Calculated properties

[B1WC] Mg2ZnCdTe4 in Pm, -1.2% equibiaxial strain in (001): theoretical band gap = 2.40 eV
[PET-MAD-S 1.6 (machine-learned potential)] Ti6HfAl in P-6m2: transverse speed of sound in a polycrystal = 2.796 km/s, elastic Debye temperature = 356.3 K
[PBEsol] CaScZn4 in Pmmm, +1% equibiaxial strain in (001): lowest optical phonon at the zone centre (negative if imaginary) = 87.95 cm⁻¹
[PBEsol] MnAu2Ga in Fm-3m, +2.4% uniaxial deformation along [110], cell otherwise fixed: theoretical band gap = 0.00 eV
[r2SCAN] TaPd3 in P6_3/mmc: phonon-limited resistivity at 300 K = 24.6 μΩ cm
[r²SCAN+rVV10] YSc2GaN4 in Pmm2: hole mass (harmonic mean over directions) = 1.447 m_e
[HSE06+D3(BJ)] ZnN6 in P2_1/c, +1.5% [010] uniaxial strain: theoretical band gap = 4.98 eV
[r²SCAN+SOC] HfAgPtZn in I-4m2: formation energy = -0.50 eV/atom